Computed values

| crystal | symmetry | theory | remark | ΔHf [eV per atom] |
|---|---|---|---|---|
| ZrWNbC3 | P3m1 | revPBE | doubtful: it includes the strain energy of another functional's geometry | -0.49 |
| Ga2Al4As3Sb3 | Cm | DFT (PBEsol) | - | -0.23 |
| MnFePtCo | P4mm | DFT (PBEsol) | - | -0.04 |
| Co9Pd5 | P3m1 | r2SCAN meta-GGA | doubtful: it includes the strain energy of another functional's geometry | 0.06 |